With HSE, we obtain for Ba₂ZnAl₂ [C2/m, No. 12] a density of electronic states g(E) within roughly 0.4 eV on either side of the Fermi level of 0.624 states/eV per atom. With optB88-vdW, we obtain for silicon at the arsenic position (Si_As) in ordered Ba₀.₅Ca₀.₅As [P6̄m2, No. 187] (1 in every 16 substituted) (remark: doubtful: it includes the strain energy of another functional's geometry) a substitution energy of 1.88 eV. With MGGAC, we obtain for SrFeRuO6 [P312] a largest single-site spin moment (m_max) of 2.621 μB. Calculations on the (100) surface of Cs2PtF4Cl2 [I4/mmm] (7.0 Å film) with GGA-PBEsol yield an E_surf of 0.14 J/m2. Calculations on TiAl2 [I4/mmm] with r²SCAN yield a density of electronic states g(E) within roughly 0.4 eV on either side of the Fermi level of 0.589 states/eV per atom. Calculations on the (001) face of MgS [P4₂/mnm, No. 136] (10.2 Å slab) with revTPSS (remark: doubtful: it includes the strain energy of another functional's geometry) yield an E_surf of 0.65 J/m2. Calculations on Sb₃AsP₁₂ [R3m, No. 160] with r²SCAN+D3(BJ) (remark: doubtful: it includes the strain energy of another functional's geometry) yield a ΔH_mix relative to AsP₃ (R3m) and SbP₃ (R3m) of 3.898 meV/atom. Calculations on the (100) face of D023 MgAg₃ (4.1 Å slab) with EAM (force field) yield an E_surf of 0.79 J/m2. Calculations on a neutral Zn vacancy (site 2 of 4) in MgZn2S2Se [P3m1] (48-atom cell, from the pure elements) with r²SCAN yield a ΔE_f of 4.48 eV. Calculations on a (11-20) film of Ta2VC2 (about 9 Å thick (on the ordered crystal's own axes)) with HSE yield a vacuum work function of 3.39 eV. Calculations on lead at the indium position (Pb_In) (site 6 of 6) in ordered InP₀.₃₇₅As₀.₆₂₅ [Cm, No. 8] (1 in every 16 substituted) with HSE yield a calculated gap between the highest occupied and lowest unoccupied levels of 0.000 eV. With HSE, we obtain for ordered Al₀.₆₂₅In₀.₁₂₅Ga₀.₂₅Sb₀.₅As₀.₅ [P1, No. 1] a density of 4.471 g cm⁻³, a mean nearest-neighbor separation of 2.533 Å, a unit-cell parameter a of 8.470 Å, a cell parameter along the b axis of 8.470 Å, a unit cell dimension c of 8.556 Å and an average distance from Ga to its 4 nearest neighbors of 2.588 Å. With HSE, we obtain for molybdenum at the titanium position (Mo_Ti) in ordered Zr₀.₅Ti₀.₅As [P6₃mc, No. 186] (1 in every 8 substituted) (remark: doubtful: it includes the strain energy of another functional's geometry) a substitution energy of 2.26 eV. With r²SCAN, we obtain for the (010) face of IrTe₅ [C2/m, No. 12] (6.1 Å slab) a density of electronic states g(E) within roughly 0.2 eV on either side of the Fermi level of 0.542 states/eV per atom. In the lab, CaMoO4 (I41/a) shows a = 5.23, c = 11.44 Å. Calculations on scheelite-type CaMoO₄ [I4₁/a, No. 88] with HSE yield a unit-cell parameter a of 5.240 Å and a unit cell dimension c of 11.46 Å. With r²SCAN+SOC, we obtain for the (100) surface of SrPt2ZnGe [I-4m2] (10.8 Å film) (remark: doubtful: it includes the strain energy of another functional's geometry) an E_surf of 1.04 J/m2. With GGA-PBEsol, we obtain for lead at the aluminum position (Pb_Al) in ZnGa₈Al₂ [Cmmm, No. 65] (1 in every 6 substituted) (remark: doubtful: the cells may differ in a second way, such as a distortion that only some of them made, so their differences needn't come from the stated change) a substitution energy of 0.25 eV. With r²SCAN, we obtain for the (110) face of Nb₂CN [Cmc2₁, No. 36] (12.4 Å slab) a calculated E_g of 0.00 eV. Calculations on bismuth at the magnesium position (Bi_Mg) in AlB2-type MgB₂ [P6/mmm, No. 191] (dopant: Bi, 6.25%) with r²SCAN yield a unit-cell parameter a of 3.087 Å, a unit cell dimension c of 3.558 Å, a doped-site bond distance d_avg, averaged over the 12 nearest neighbours of 2.607 Å and a relative change in volume per atom of 2.473 %. Calculations on neutral boron in an interstitial position (Bᵢ) in TaW₇ [R3̄m, No. 166] (supercell size: 32 atoms, chemical potential limit: W-rich) with PET-OMat-S (machine-learned potential) yield a ΔE_f of 1.97 eV. Calculations on neutral antisite tantalum on the vanadium sublattice (Ta_V) (site 3 of 4) in HfTa₃V₈ [P3m1, No. 156] (simulation box of 36 atoms) with HSE12s yield a density of electronic states g(E) within roughly 0.4 eV on either side of the Fermi level of 0.983 states/eV per atom. With HSE, we obtain for Ag₇Cu₃ [P4/mmm, No. 123] a calculated E_g of 0.00 eV. With r²SCAN, we obtain for the neutral selenium vacancy (V_Se) (next to 4 In and 2 Sn) in InSn₃Se₄ [P4/mmm, No. 123] (32-atom supercell, referenced to the pure elements) a ΔE_f of 1.60 eV. Calculations on arsenic at the phosphorus position (As_P) in InB₄N₄P [R3m, No. 160] (dopant: As, 25%) with GGA-PBEsol yield a density of electronic states g(E) within roughly 0.4 eV on either side of the Fermi level of 0.160 states/eV per atom.